First-principles data

With r2SCAN + Boltzmann transport with a constant mean free path, we obtain for Li7Sn2 (space group No. 65) (DFT-r2SCAN optimised structure, c_0 < a_0 < b_0) (remark: not checked against measurements) a transverse orbital magnetoresistance Δρ/ρ at Bλ = 100 T nm (averaged over three axes) of 1.7 %, a transverse orbital magnetoresistance Δρ/ρ at Bλ = 1000 T nm (averaged over three axes) of 55 %, a relative resistivity change from orbital motion in a longitudinal magnetic field, averaged over three axes at Bℓ = 100 T nm of 0.57 % and a relative resistivity change from orbital motion in a longitudinal magnetic field, averaged over three axes at Bℓ = 1000 T nm of 19 %.
Calculations on a nitrogen atom occupying an oxygen lattice site paired with a tin atom occupying a silicon lattice site (NO–SnSi) in alpha-quartz silica (space group No. 154) (charge 0, spin 1/2, about C1 symmetry, nucleus: O with 2 Si at 1.61 to 1.62 Å, 2.65 Å from the atom with the most spin) with HSE06 yield an oxygen-17 hyperfine interaction tensor eigenvalue closest to zero of 3.36 MHz, a principal component of A(¹⁷O) with the second-largest magnitude of 3.44 MHz, a ¹⁷O HFC principal value A_ii (greatest in magnitude) of -19.0 MHz and a core-polarization contribution to the ¹⁷O isotropic hyperfine coupling constant of 5.94 MHz.
With PBEsol on rescaled r2SCAN geometries, we obtain for a free-standing (10-10) slab, 2.35 nm thick, of Ru (ruthenium) (space group No. 194) (20 atomic layers thick, both Ru surface layers 0.78 Å above the subsurface layer as cut, current in the [0001] direction at 300 K) (remark: not checked against measurements; functionals differ widely on its moments) a conductance per unit width in the ballistic limit (Fermi energy shifted by -0.2 eV) of 36.5 G₀/nm, a conductance per unit width in the ballistic limit (Fermi energy shifted by -0.1 eV) of 35.4 G₀/nm, a conductance per unit width in the ballistic limit (Fermi energy shifted by +0.1 eV) of 33.8 G₀/nm and a conductance per unit width in the ballistic limit (Fermi energy shifted by +0.2 eV) of 35.2 G₀/nm.
With harmonic transition-state theory on rev-vdW-DF2, we obtain for splitting of chemisorbed Al(CH3)2BrCl into adsorbed Al(CH3)2Cl and a bromine adatom on Al-terminated Al3Ti(110) (remark: this method missed its lab check on barriers) a log10 k_f(200 °C) in s⁻¹ of 7.5, a log10 k_f(300 °C) in s⁻¹ of 8.4 and a log10 k_f(400 °C) in s⁻¹ of 9.0.
Calculations on a nitrogen atom occupying an arsenic lattice site paired with an arsenic monovacancy (NAs–VAs) in zinc-blende gallium arsenide (space group No. 216) (charge -1, C1 symmetry, atom: the defect's N, with 4 Ga as neighbours) with r2SCAN yield a highest local vibrational mode (LVM) frequency with only this atom allowed to move of 458 cm^-1, a second-highest vibrational wavenumber from the single-atom partial Hessian (all other atoms frozen) of 446 cm^-1 and a lowest vibrational wavenumber from the single-atom partial Hessian (all other atoms frozen) of 396 cm^-1.
With r2SCAN+rVV10, we obtain for a shorted MIM capacitor with a wurtzite AlN(0001) dielectric and Al(110) electrodes (8 cation planes thick, fcc Al strained to fit the film, abrupt single-domain model, at the interface that the polarization points away from) (remark: not checked against measurements) a N(film)–Al(electrode) contacts per unit interface area of 12.0 per nm², a minimum N(film)–Al(electrode) interatomic distance d_min of 1.92 Å, a mean separation of film N and electrode Al atoms in contact across the interface of 2.00 Å, a 2D density of Al_film–Al_electrode contact pairs of 7.2 per nm², a minimum separation between Al atoms of the film and Al atoms of the electrode of 2.54 Å and a mean Al–Al contact length across the film/electrode interface of 2.75 Å.
With HSE06 on r2SCAN+rVV10 geometries, we obtain for Er-doped m-HfO2 (P21/c), 18.8 cat% Er, with 4.69% compensating O vacancies (relaxed lattice parameters and positions (zero stress), one Hf26Er6O61 SQS, no configurational averaging) (remark: not checked against measurements; 4f levels left out) a calculated band-gap energy (counting any defect levels) of 5.37 eV.
With transition-state theory on CCSD(T)//PBE0-D3(BJ), we obtain for the gas-phase reaction PH2(NHtBu) → PH2(NH2) + Me2C=CH2 (remark: not checked against measurements) a log10 k∞ (s⁻¹) at 200 °C of -19.1, a log10 k∞ (s⁻¹) at 300 °C of -13.3 and a log10 k∞ (s⁻¹) at 400 °C of -9.2.
Calculations on the reaction [C6H5N]H* + HfCp(NMe2)3 → [C6H5N]Hf(C5H5)(NMe2)2* + HNMe2 (HfCp(NMe2)3 = (cyclopentadienyl)tris(dimethylamido)hafnium) at a full inhibitor layer of aniline (bound by aniline + OH* → C6H6N* + H2O; 4.2 per nm²), less one molecule per cell, on OH-terminated amorphous HfO2 (6.7 OH nm⁻²) (supercell area 1.19 nm², p_gas = 10 Pa) with transition-state theory on ωB97M-V//r2SCAN+rVV10 (remark: not checked against measurements; an unconfirmed saddle; one patch of a glass that a learned potential made; the separated products may be too high; with estimated vibrations) yield a log10 of the net turnover frequency in s⁻¹ at 150 °C, neglecting competing reactions of -14.7, a log10 of the net turnover frequency in s⁻¹ at 250 °C, neglecting competing reactions of -12.9 and a log10 of the net turnover frequency in s⁻¹ at 350 °C, neglecting competing reactions of -11.6.
Calculations on Si–Si bond scission by HF2⁻ in water for the silicon model cluster SiH2(SiH3)–SiH3 (extra explicit waters: 3, etchant: 1 M, mechanism: associative) with r2SCAN-D4/SMD//B3LYP-D4 (remark: this method missed its lab check) yield a complexation free energy at 25 °C (reactant complex minus separated reactants) of 29.0 kJ/mol, a G_rel of the 1st TS (Si–F formation with 2-fold H transfer, 25 °C, separated reactants as reference) of 66.4 kJ/mol, a ΔG(INT1, adduct) at 25 °C relative to separated reactants of 60.6 kJ/mol, a ΔG of the second intermediate vs. separated reactants (bond broken, new group bound to the center, 25 °C) of 104.5 kJ/mol, a free-energy change for forming the third intermediate (cleaved bond, new group at the reaction centre) from the separated reactants at 25 °C of 100.5 kJ/mol and a Gibbs energy ΔG of the 2-fold H-transfer transition state TS4 referenced to the separate reactants at 25 °C of 94.4 kJ/mol.
Calculations on a Zn atom (bonded to 3 O; 3.20 Å from the defect) at interstitial H (charge -1; as H on metal; nearest metals In at 1.8 Å, Zn at 2.0 Å, Zn at 2.5 Å, Ga at 3.2 Å and Zn at 3.2 Å) in amorphous InGaZnO4 (cooled at 270 K/ps) with LAK on r2SCAN geometries (remark: such values missed their lab check; a learned potential made the glass; usually not the lowest form at this charge; includes a lasting rearrangement of the glass) yield a ⁶⁷Zn C_Q of 47.4 MHz.
Calculations on a substitutional arsenic impurity paired with a substitutional antimony impurity (AsSi–SbSi) in silicon-I (charge 0, atom: Sb with 3 Si at 2.56 to 2.57 Å and 1 As at 3.26 Å, part of the defect) with HSE06 ΔSCF on r2SCAN geometries (remark: such values missed their lab check, which had only other elements; one k-point can split like atoms by about 0.3 eV) yield a Sb 3d BE shift referenced to the antimony-on-silicon defect with charge +1 of -1.16 eV.
Calculations on a silicon monovacancy (VSi) in 4H-silicon carbide (most stable configuration of each charge state) with HSE06 (remark: not checked against measurements) yield a lowest diagonal component of the elastic dipole tensor in its principal axes, for charge state -1 and a Fermi level at the valence band edge (positive if it swells the crystal) of 2.3 eV, an elastic dipole tensor, middle principal component, q = -1, E_F at VBM, positive if the defect expands the lattice of 2.3 eV and a maximum principal elastic dipole, charge -1, E_F − E_VBM = 0 (positive for expansion) of 6.0 eV.
Calculations on an O atom (bonded to 2 Si at 1.59 to 1.60 Å with an angle of 141°; 5.9 Å into the amorphous SiO2 from the interface) in a stack of SiO2 on (111) silicon with HSE06 (remark: one small model of the interface) yield a q_IAO(O) in the ground state of -0.93 e.
Calculations on the polar dissociation of an isolated Si(OH)2 molecule to Si(OH)⁺ and OH⁻ by electron impact with ωB97M-V//ωB97X-D3(BJ) (remark: not checked against measurements) yield a thermochemical threshold at 0 K of 10.14 eV.
Calculations on Rh(EtCp)(CO)2 adsorbed on Rh(111) with detailed balance with unit sticking on RPBE//rev-vdW-DF2 (remark: the same calculation in rev-vdW-DF2 missed its lab check on binding energies) yield a log10 k_des(200 °C) in s⁻¹ of 4.8, a log10 k_des(300 °C) in s⁻¹ of 7.2 and a log10 k_des(400 °C) in s⁻¹ of 8.9.
With RPBE, we obtain for an oxygen atom occupying a nitrogen lattice site paired with a nitrogen monovacancy (ON–VN) in rock-salt titanium nitride (space group No. 225) (in the lowest-energy configuration along its migration path) (remark: a rival form or path lies close; not checked against measurements) a P_min, lowest principal value of the elastic dipole tensor P_ij (P > 0 for expansion) of 1.1 eV, a median of the three elastic dipole tensor eigenvalues (positive when the crystal tends to expand) of 1.3 eV and a largest eigenvalue of the defect force-dipole tensor (positive when the defect expands the lattice) of 1.5 eV.
Calculations on polar orthorhombic (Pca21) HfO2 with Al on 3.12% of the cation sites, Gd on 3.12% of the cation sites and compensating vacancies on 1.56% of the O sites (stress-free, one quasi-random Hf30AlGdO63 cell, single domain, axis 1 the long one and 3 along the polarization as counted from fluorite) with r2SCAN (remark: not checked against measurements) yield a piezoelectric stress constant e33 of -1.35 C m⁻², a piezoelectric stress constant e31 of -1.98 C m⁻², a piezoelectric stress constant e32 of -1.40 C m⁻², a piezoelectric stress constant e15 of -0.30 C m⁻² and a piezoelectric stress constant e24 of 0.66 C m⁻².
With PBEsol (partly with r2SCAN force constants) + T-matrix and Boltzmann transport, we obtain for a bromine atom occupying a nitrogen lattice site (BrN) in wurtzite aluminum nitride (space group No. 186) (charge state +2, free-carrier scattering neglected, defect concentration 1 × 10²⁰ cm⁻³, directionally averaged) (remark: the same calculation in r2SCAN missed its lab check on dopants that give free carriers; the defect's scattering is probably a little low) a lattice thermal conductivity κ_L at 300 K for a boundary mean free path of 20 nm of 24.9 W/(m K), a lattice thermal conductivity κ_L at 300 K for a boundary mean free path of 100 nm of 46.4 W/(m K) and a lattice thermal conductivity κ_L at 300 K for a boundary mean free path of 1000 nm of 70.7 W/(m K).
With ωB97X-D3(BJ), we obtain for gaseous Me2C=CH2 (name: isobutene) a Hirshfeld fragment charge q(CH2) of -0.03 e, a q_Hirshfeld of the C atom not bonded to H of -0.05 e and a sum of Hirshfeld atomic charges within each CH3 group of 0.04 e.
Calculations on the gas-phase reaction Ru(C2H5)Cp(CO) + SiH(OSiH3)3 → RuH(Si(OSiH3)3)(C2H5)Cp(CO) (second reactant: a molecular model of a hydride; surface modeled: silica) with ωB97X-D3(BJ) (remark: the bond is only partly broken in the product) yield a q_Hirshfeld(Ru) in the product of 0.31 e.
With r2SCAN+rVV10, we obtain for one He atom in amorphous-phase Ta2O5 (static geometry at the minimum-energy site of one simulation cell, centre 2.62 Å from the closest atom of the guest-free glass, closest contact He···O = 2.65 Å) (remark: a learned potential made the glass) a Bader atomic charge Q(He) of -0.01 e, a max. glass-atom displacement of 0.03 Å and a glass-network distortion energy ΔE_dist of 0.00 eV.
Calculations on the head-to-tail 90° domain wall on (101) in tetragonal PbTiO3 with r2SCAN+rVV10 (remark: this method missed its lab check) yield a wall thickness 2ξ for a tanh profile of 3.5 Å.
With r2SCAN+SOC + Boltzmann transport with a constant mean free path, we obtain for Lu5Ir3 (space group No. 193) (r2SCAN-relaxed structure) (remark: the same calculation in r2SCAN missed its lab check; the mean Hall coefficient's sign depends on the scattering that is assumed; may not be converged) a low-field Hall coefficient R_0 for H ∥ a at T = 295 K of -1.31 ×10⁻¹⁰ m³/C, an ordinary Hall coefficient R_0 in the low-field limit (T = 295 K, H ∥ c, negative for electrons) of 4.97 ×10⁻¹⁰ m³/C and an ordinary ⟨R_H⟩ (295 K, B → 0, orientation average) of 0.784 ×10⁻¹⁰ m³/C.
Calculations on the N-O interstitial pair in Cu (copper) (space group No. 225) (108-site supercell, N–O distance 4.34 Å, no shared host neighbors, N coordinated by 6 Cu and O by 6 Cu) with PBEsol on rescaled r2SCAN geometries (remark: not checked against measurements; may not be converged with the k-mesh) yield an E_b (positive if bound) of 0.013 eV.
Calculations on ZrAs (space group Fm-3m) with r2SCAN + Boltzmann transport with electron-phonon scattering (remark: this method missed its lab check; the lattice has imaginary phonons at 295 K in one or more functionals; the phonons aren't converged) yield a phonon-limited electrical resistivity at 295 K of 47.7 μΩ-cm and a λ_mfp at 295 K, from ρλ/ρ_e-ph of 2.15 nm.
Calculations on aqueous [Zn(C5H8NO2)(H2O)4]⁺ (octahedral, singlet, ligand bound by 1 amine N and 1 carboxyl O; ligand, in any protonation state: L-prolinate) with ωB97M-V/SMD//B3LYP-D4 with 12 explicit outer waters yield a Σq_IAO(outer H2O) of 0.26 e.
Calculations on the gas-phase reaction SiH3Cl + HF → SiH3F + HCl with ωB97M(2)//PBE0-D3(BJ) yield a 298 K reaction enthalpy of -37.4 kJ/mol.
Calculations on an isolated pair of neutral Mg and Mn atoms (lowest electronic state found, relative to the separate atoms) with scalar-relativistic MP2 (remark: not checked against measurements; less sure, as one determinant describes the pair poorly) yield an interaction energy ΔE_int at 1.8 Å of 4.834 eV, an interaction energy ΔE_int at 2 Å of 2.881 eV, an interaction energy ΔE_int at 2.2 Å of 2.207 eV and an interaction energy ΔE_int at 2.4 Å of 1.434 eV.
Calculations on V_O near the SiO2/Si0.75Ge0.25(110) interface, Si0.75Ge0.25 strained to Si (2.6 Å inside amorphous SiO2 from interface 2, site coordinated by 2 Si, Fermi level at the valence band maximum of Si0.75Ge0.25, relative to O2 molecules) with HSE06 (remark: one site in one model; probably a metastable form; not checked against measurements) yield a formation energy, charge state +2 of 6.34 eV and a formation energy, charge state +1 of 6.96 eV.
With r2SCAN on HSE06 geometries, we obtain for Sb on N's site in beta-Si3N4 (space group P63/m) (charge -1, spin 1/2, on the N site with 3 Si at a mean 1.74 Å, about Cs symmetry, nucleus: Si with 4 N at 1.73 to 1.74 Å, 4.59 Å from the atom with the most spin) (remark: this charge is never the stable one) a Voronoi spin population of the atom of 0.019 electrons.
Calculations on dissociative attachment of a free electron to an isolated TiS molecule to form Ti⁻ and S with CCSD(T)//ωB97X-D3(BJ) (remark: not checked against measurements; some of this molecule's thresholds have a large triples correction) yield a thermochemical threshold at 0 K of 4.66 eV.